WSeS (P-6m2), Re on W's site, site 1d at 1/3 2/3 0.5, in the growth that favours it most / r2SCAN+rVV10 with HSE06 band edges / formation energy with Fermi level at valence band top (charge +1): -0.27 eV / formation energy with Fermi level at valence band top (charge 0): 0.86 eV
orthorhombic Sb2Se3 (Pnma), H on Se's site, site 4c at 0.37 0.25 0.55, in the growth that favours it most / r2SCAN+rVV10 with HSE06 band edges (remark: further charges may be stable) / formation energy with Fermi level at valence band top (charge +1): 0.84 eV / formation energy with Fermi level at valence band top (charge 0): 1.89 eV / formation energy with Fermi level at valence band top (charge -1): 2.73 eV